DFT results

PBEsol+DMFT predicts that La6FeBi2 [P-62m] has a maximum long-time d-shell magnetic moment in the paramagnetic phase of 0.775 Bohr magnetons, a maximum equal-time d-shell moment of 1.996 Bohr magnetons and a quasiparticle mass renormalization of 1.160.

r2SCAN+rVV10 predicts that Ti4Se5S3 [Pm] (on the lattice of Hf4Se5S3) has a calculated E_g of 0.3 eV.

DFT-r2SCAN gives TlSbTe2 [#160] an E_form of -0.2 eV atom⁻¹.

TM gives ordered HfSnS2.5Se1.5 [#156] an effective mass of electrons of 0.53 mₑ.

DFT-r2SCAN predicts that Ga8N3Sb5 [#156] has a mean density of states in a window of roughly ±0.4 eV centred on E_F of 0.167 states/eV per atom.

PET-MAD-S 1.6+D3(BJ) (machine-learned potential) gives C18H10Br2N2O4 [#14] (at p = 0.5 GPa) (remark: doubtful: the cell's symmetry or starting geometry may have kept it from a lower structure; without LO-TO splitting) a highest Γ-point phonon frequency of 3201 cm-1.

DFT-PBEsol gives Y2Pd2O5 [#84] a K_0 of 159 GPa.

DFT-r2SCAN gives ordered In2Se0.5S0.5 [#166] a volume of 27 Å³ per atom.

MGGAC predicts that AlNiO3 [#161] (fixed TiNiO3 cell) has a mean density of states in a window of roughly ±0.2 eV centred on E_F of 0.209 states/eV per atom, a spin polarization around the Fermi energy of 100 % and a highest spin moment of any atom of 1.133 Bohr magnetons.

DFT-r2SCAN predicts that Cs2GeCl5Br [#107] has an effective mass of electrons of 0.62 mₑ.

HISS predicts that NpAlGa [#191] ((0001) biaxial strain, ε = +3.6%) (remark: doubtful: the cells may be in different spin or electronic states, so their differences needn't come from the stated change) has a mean density of states in a window of roughly ±0.4 eV centred on E_F of 0.438 states/eV per atom, a spin polarization around the Fermi energy of 15.34 % and a highest spin moment of any atom of 3.909 Bohr magnetons.

r2SCAN+rVV10 predicts that LaBi2O4Cl [#123] ((001) biaxial strain, ε = +1%) has a hole effective mass (harmonic mean over directions) of 1.085 mₑ, a median optical transition energy of 6.616 eV, a strain energy of 2.123 meV/atom and an average of the two in-plane principal stresses (tension taken as positive) of 2.181 GPa.

ωB97X gives C4H7BrINO2 [#9] a calculated direct band gap of 8.709 eV.

LAK gives TaAl5 [#155] (remark: doubtful: it includes the strain energy of another functional's geometry) an E_form of -0.2 eV atom⁻¹.

r2SCAN+D3(BJ) predicts that Cl3F [#36] (remark: doubtful) has an effective mass of electrons of 1.21 mₑ.

RS-DDH gives pyrochlore-type In2Si2O7 (at p = 10 GPa) a calculated E_g of 4.8 eV.

DFT-PBEsol gives B19 MoIr [Pmma] a transverse acoustic velocity v_T in polycrystalline form of 3.425 km/s and a θ_D from the mean sound velocity of 464.6 K.

DFT-PBEsol predicts that SnCdSSe [#10] ((001) biaxial strain, ε = -0.8%) has a volume of 23 Å³ per atom.

DFT-r2SCAN predicts that MgGa2SiN4 [#121] has a calculated direct band gap of 3.533 eV.

HSE03 gives layered LiCrO2 [#166] (-0.8% uniaxial strain parallel to [0001]) (remark: not the ground state) a magnetization M of 0.8 μ_B/atom.

PET-OMat-S (machine-learned potential) predicts that Cd2Pt6Si [#12] has an E_form of -0.4 eV atom⁻¹.

DFT-PBEsol predicts that Ni3In2Te2 [#12] has a mean density of states in a window of roughly ±0.2 eV centred on E_F of 0.471 states/eV per atom.

DFT-r2SCAN gives SrSnS3 [#221] a ρ of 4.008 g/cm³, a mean NN distance of 2.709 Å, an a-axis lattice constant of 5.004 Å and an average Sn-site bond length (6 nearest neighbors) of 2.502 Å.

PET-OMAD-S (machine-learned potential) gives AuLiS [Cmcm] a K_0 of 28 GPa.